Computed values

DD-RSH-CAM predicts that Ag on Zn's site in ZnInGaO4 [R3m] (remark: this charge state isn't settled) has a magnitude of the Ag displacement from its lattice site for defect charge +3 of 0.23 angstrom.